We ran DFT-PBEsol on HfCoNiSi2 [I-4m2] and found that its atomic volume is 13.1 Å3/atom.
When WCrN [P4/nmm] is calculated with PET-OMat-S (machine-learned potential), the atomic volume is 10.7 Å3/atom.